[HSE06] Zr₅Se₆Te₄ [P3̄m1]: calculated band-gap energy = 0.00 eV